- TbNi₂B₂C (I4/mmm), (1 0 0) facet, 3.5 Å thick film: GGA-PBEsol mean nearest-neighbour distance 1.795 Å, slab thickness between the outermost nuclei 1.892 Å, shortest interatomic contact 1.469 Å
- AuCuSnBi (P3m1), (112̄0) facet, 8.7 Å thick film: r²SCAN mean nearest-neighbour distance 2.664 Å, slab thickness between the outermost nuclei 6.790 Å, shortest interatomic contact 2.626 Å
- InAlSe₂ (I4/mcm), (1 0 0) facet, 4.1 Å thick film: r²SCAN mean nearest-neighbour distance 2.553 Å, slab thickness between the outermost nuclei 2.529 Å, shortest interatomic contact 2.397 Å
- Y₃Ag₂In (P4/mmm), (1 0 1) facet, 10.3 Å thick film: r²SCAN mean nearest-neighbour distance 3.083 Å, slab thickness between the outermost nuclei 8.828 Å, shortest interatomic contact 2.971 Å
- BaGaSnSb₃ (P2₁/m), (0 1 0) facet, 6.7 Å thick film: GGA-PBEsol mean nearest-neighbour distance 2.864 Å, slab thickness between the outermost nuclei 6.614 Å, shortest interatomic contact 2.603 Å
- CaLaYAg (P4mm), (1 1 0) facet, 10.2 Å thick film: r²SCAN mean nearest-neighbour distance 3.081 Å, slab thickness between the outermost nuclei 7.862 Å, shortest interatomic contact 2.948 Å
- CaLa2Pt2 (P4/mbm), (101) surface, 14.4 Å film: r²SCAN mean nearest-neighbour distance 2.940 Å, slab thickness between the outermost nuclei 13.38 Å, shortest interatomic contact 2.793 Å
- Ho₂CF₂, (112̄0)-oriented film, thickness ≈ 7 Å, Y substituted for the outermost Ho: GGA-PBEsol mean nearest-neighbour distance 2.240 Å, vertical distance between the top and bottom atoms 5.558 Å, distance from a substituted site to the nearest host atom in the film 2.166 Å